DFT results

Sb on the Si site of a Si dangling bond with back bonds to two C and one N, near the interface of nitrided SiO₂ on (112̄0) 4H-SiC, 0.7 Å into the 4H-SiC from interface 1 | HISS (remark: one site in one model; shallow levels aren't counted) | energetically favoured defect charge q throughout the energy gap of 4H-SiC 0.00 e